Computed values

W₂N in I4₁/amd, unsupported 0.79-nm-thick nanosheet with (001) faces, made, 12 atomic layers, both faces W-terminated and cut 0.14 Å above the next N layer by DFT-r2SCAN (remark: not checked against measurements) -> formation energy per atom relative to the parent bulk crystal at 0 K 0.409 eV/atom, effective surface energy γ_eff at 0 K (excess energy per nominal area) 2.13 J/m^2
HfSi₂ in Cmcm, suspended 0.82 nm diameter [001]-oriented nanowire, 12 atoms per repeat, as Hf4Si8 by RPBE on rescaled r2SCAN geometries (remark: not checked against measurements) -> formation energy per atom relative to the parent bulk crystal at 0 K 0.897 eV/atom, effective surface energy γ_eff at 0 K (excess energy per nominal area) 1.80 J/m^2
OsSi in Pm3̄m, unsupported 2.97-nm-thick nanosheet with (111) faces, made, 35 atomic layers, both faces Si-terminated by RPBE on rescaled r2SCAN geometries (remark: not checked against measurements) -> energy per atom relative to the bulk crystal at 0 K (excess atoms referenced to diamond-structure Si) 0.067 eV/atom, surface energy per nominal area at 0 K (excess atoms referenced to diamond-cubic Si) 1.22 J/m^2
NbSi₂ in P6₂22, unsupported 1.2-nm-thick nanosheet with (101̄0) faces, made, 17 atomic layers, both faces Si-terminated and cut 0.66 Å above the next Si layer by DFT-r2SCAN (remark: not checked against measurements) -> energy per atom relative to the bulk crystal at 0 K (excess atoms referenced to diamond-structure Si) 0.301 eV/atom, surface energy per nominal area at 0 K (excess atoms referenced to diamond-cubic Si) 1.98 J/m^2
Nb in Im-3m, free-standing 3.99 nm thick (110) film, 17 atomic layers by DFT-r2SCAN (remark: not checked against measurements) -> formation energy per atom relative to the parent bulk crystal at 0 K 0.126 eV/atom, effective surface energy γ_eff at 0 K (excess energy per nominal area) 2.19 J/m^2
Al3Sc in Pm-3m, free-standing 2.15 nm diameter [111] nanowire, 151 atoms per repeat, as Al113Sc38 by RPBE on rescaled r2SCAN geometries (remark: not checked against measurements) -> excess energy with respect to bulk at 0 K with metallic scandium as the reference for surplus atoms 0.278 eV/atom, surface energy per nominal area at 0 K (excess atoms referenced to Sc metal) 1.37 J/m^2
Al2Sc in Fd-3m, free-standing 1.83 nm thick (100) film, 19 atomic layers, both faces Al-terminated by PBEsol on rescaled r2SCAN geometries (remark: not checked against measurements) -> excess energy with respect to bulk at 0 K with metallic aluminum as the reference for surplus atoms 0.180 eV/atom, surface energy per nominal area at 0 K (excess atoms referenced to Al metal) 1.47 J/m^2
ScAl in Pm-3m, free-standing 0.49 nm thick (111) film, 5 atomic layers, both faces Al-terminated by RPBE on rescaled r2SCAN geometries (remark: not checked against measurements; partly reconstructed from the ideal cut) -> excess energy with respect to bulk at 0 K with metallic aluminum as the reference for surplus atoms 0.708 eV/atom, surface energy per nominal area at 0 K (excess atoms referenced to Al metal) 1.41 J/m^2
NbP in I41md, free-standing 1.71 nm diameter [100] nanowire, 48 atoms per repeat, as Nb24P24 by PBEsol on rescaled r2SCAN geometries (remark: not checked against measurements) -> formation energy per atom relative to the parent bulk crystal at 0 K 0.569 eV/atom, effective surface energy γ_eff at 0 K (excess energy per nominal area) 2.47 J/m^2
TiSi₂ in Fddd, suspended 1.57 nm diameter [100]-oriented nanowire, with a the shortest axis and c the longest, 66 atoms per repeat, as Ti22Si44 by PBEsol on rescaled r2SCAN geometries (remark: not checked against measurements; partly reconstructed from the ideal cut) -> formation energy per atom relative to the parent bulk crystal at 0 K 0.476 eV/atom, effective surface energy γ_eff at 0 K (excess energy per nominal area) 2.16 J/m^2
Al₃Ir in P6₃/mmc, unsupported 1.16-nm-thick nanosheet with (0001) faces, made, 9 atomic layers, both faces Al-terminated and cut 1.32 Å above the next Al/Ir layer by DFT-r2SCAN (remark: not checked against measurements; magnetic here, unlike the bulk, perhaps spuriously) -> formation energy per atom relative to the parent bulk crystal at 0 K 0.241 eV/atom, effective surface energy γ_eff at 0 K (excess energy per nominal area) 1.47 J/m^2
Pt₂Al₃ in P3̄m1, unsupported 0.85-nm-thick nanosheet with (011̄2) faces, made, 12 atomic layers by PBEsol on rescaled r2SCAN geometries (remark: not checked against measurements) -> formation energy per atom relative to the parent bulk crystal at 0 K 0.397 eV/atom, effective surface energy γ_eff at 0 K (excess energy per nominal area) 1.69 J/m^2
Cu₂Al₃ in P3̄m1, suspended 1.22 nm diameter [0001]-oriented nanowire, 40 atoms per repeat, as Al24Cu16 by RPBE on rescaled r2SCAN geometries (remark: not checked against measurements) -> formation energy per atom relative to the parent bulk crystal at 0 K 0.311 eV/atom, effective surface energy γ_eff at 0 K (excess energy per nominal area) 1.01 J/m^2
ZrSi₂ in Cmcm, unsupported 4.71-nm-thick nanosheet with (010) faces, made, 31 atomic layers, both faces Si-terminated and cut 2.14 Å above the next Zr layer by PBEsol on rescaled r2SCAN geometries (remark: not checked against measurements) -> energy per atom relative to the bulk crystal at 0 K (excess atoms referenced to diamond-structure Si) 0.082 eV/atom, surface energy per nominal area at 0 K (excess atoms referenced to diamond-cubic Si) 1.89 J/m^2
Co in P6₃/mmc, unsupported 3.96-nm-thick nanosheet with (0001) faces, made, 20 atomic layers by DFT-PBEsol (remark: not checked against measurements) -> formation energy per atom relative to the parent bulk crystal at 0 K 0.082 eV/atom, effective surface energy γ_eff at 0 K (excess energy per nominal area) 2.53 J/m^2
TaN in P6̄m2, unsupported 3.03-nm-thick nanosheet with (0001) faces, made, 21 atomic layers, both faces Ta-terminated by PBEsol on rescaled r2SCAN geometries (remark: not checked against measurements) -> excess energy with respect to bulk at 0 K with metallic tantalum as the reference for surplus atoms 0.150 eV/atom, surface energy per nominal area at 0 K (excess atoms referenced to Ta metal) 3.41 J/m^2
Pd2Al3 in P-3m1, free-standing 1.48 nm thick (11-20) film, 7 atomic layers by DFT-r2SCAN (remark: not checked against measurements) -> formation energy per atom relative to the parent bulk crystal at 0 K 0.203 eV/atom, effective surface energy γ_eff at 0 K (excess energy per nominal area) 1.51 J/m^2
PtAl in P2₁3, suspended 2.1 nm diameter [100]-oriented nanowire, 116 atoms per repeat, as Al58Pt58 by RPBE on rescaled r2SCAN geometries (remark: not checked against measurements) -> formation energy per atom relative to the parent bulk crystal at 0 K 0.258 eV/atom, effective surface energy γ_eff at 0 K (excess energy per nominal area) 1.45 J/m^2
HfN in Fm3̄m, unsupported 2.25-nm-thick nanosheet with (100) faces, made, 10 atomic layers by RPBE on rescaled r2SCAN geometries (remark: not checked against measurements) -> formation energy per atom relative to the parent bulk crystal at 0 K 0.082 eV/atom, effective surface energy γ_eff at 0 K (excess energy per nominal area) 1.27 J/m^2
Ni₂Si in Pnma, suspended 0.47 nm diameter [100]-oriented nanowire, 8 atoms per repeat, as Ni5Si3 by RPBE on rescaled r2SCAN geometries (remark: not checked against measurements) -> energy per atom relative to the bulk crystal at 0 K (excess atoms referenced to diamond-structure Si) 1.070 eV/atom, surface energy per nominal area at 0 K (excess atoms referenced to diamond-cubic Si) 1.81 J/m^2
Ti in P6₃/mmc, unsupported 1.39-nm-thick nanosheet with (0001) faces, made, 6 atomic layers by PBEsol on rescaled r2SCAN geometries (remark: not checked against measurements) -> formation energy per atom relative to the parent bulk crystal at 0 K 0.330 eV/atom, effective surface energy γ_eff at 0 K (excess energy per nominal area) 2.17 J/m^2
Ni₂Al₃ in P3̄m1, unsupported 0.4-nm-thick nanosheet with (112̄0) faces, made, 2 atomic layers by PBEsol on rescaled r2SCAN geometries (remark: not checked against measurements) -> formation energy per atom relative to the parent bulk crystal at 0 K 0.792 eV/atom, effective surface energy γ_eff at 0 K (excess energy per nominal area) 1.88 J/m^2
TaP in I4₁md, suspended 2.05 nm diameter [100]-oriented nanowire, 70 atoms per repeat, as Ta35P35 by DFT-r2SCAN (remark: not checked against measurements; partly reconstructed from the ideal cut; magnetic here, unlike the bulk, perhaps spuriously) -> formation energy per atom relative to the parent bulk crystal at 0 K 0.492 eV/atom, effective surface energy γ_eff at 0 K (excess energy per nominal area) 2.57 J/m^2
PtAl₂ in Fm3̄m, unsupported 3.15-nm-thick nanosheet with (100) faces, made, 21 atomic layers, both faces Al-terminated by PBEsol on rescaled r2SCAN geometries (remark: not checked against measurements) -> excess energy with respect to bulk at 0 K with metallic aluminum as the reference for surplus atoms 0.097 eV/atom, surface energy per nominal area at 0 K (excess atoms referenced to Al metal) 1.43 J/m^2
OsAl in Pm-3m, free-standing 0.78 nm thick (111) film, 9 atomic layers, both faces Al-terminated by RPBE on rescaled r2SCAN geometries (remark: not checked against measurements) -> excess energy with respect to bulk at 0 K with metallic aluminum as the reference for surplus atoms 0.416 eV/atom, surface energy per nominal area at 0 K (excess atoms referenced to Al metal) 1.88 J/m^2
Al₃Hf in I4/mmm, unsupported 0.45-nm-thick nanosheet with (101) faces, made, D022 structure, 5 atomic layers, both faces Al-terminated and cut 0.90 Å above the next Al layer by DFT-r2SCAN (remark: not checked against measurements) -> excess energy with respect to bulk at 0 K with metallic aluminum as the reference for surplus atoms 0.778 eV/atom, surface energy per nominal area at 0 K (excess atoms referenced to Al metal) 1.64 J/m^2
Ru₂Si in Pnma, suspended 0.79 nm diameter [010]-oriented nanowire, 15 atoms per repeat, as Ru10Si5 by PBEsol on rescaled r2SCAN geometries (remark: not checked against measurements) -> formation energy per atom relative to the parent bulk crystal at 0 K 1.252 eV/atom, effective surface energy γ_eff at 0 K (excess energy per nominal area) 3.06 J/m^2
Ta₂Si in I4/mcm, unsupported 1.16-nm-thick nanosheet with (110) faces, made, 11 atomic layers, both faces Ta-terminated and cut 0.75 Å above the next Si layer by RPBE on rescaled r2SCAN geometries (remark: not checked against measurements) -> energy per atom relative to the bulk crystal at 0 K (excess atoms referenced to diamond-structure Si) 0.313 eV/atom, surface energy per nominal area at 0 K (excess atoms referenced to diamond-cubic Si) 1.79 J/m^2
IrSi in Pnma, unsupported 1.66-nm-thick nanosheet with (101) faces, made, 24 atomic layers, both faces Ir-terminated and cut 0.21 Å above the next Si layer by DFT-r2SCAN (remark: not checked against measurements; magnetic here, unlike the bulk, perhaps spuriously) -> formation energy per atom relative to the parent bulk crystal at 0 K 0.255 eV/atom, effective surface energy γ_eff at 0 K (excess energy per nominal area) 2.40 J/m^2
IrAl in Pm-3m, free-standing 2.44 nm diameter [100] nanowire, 104 atoms per repeat, as Al52Ir52 by DFT-r2SCAN (remark: not checked against measurements) -> formation energy per atom relative to the parent bulk crystal at 0 K 0.351 eV/atom, effective surface energy γ_eff at 0 K (excess energy per nominal area) 2.55 J/m^2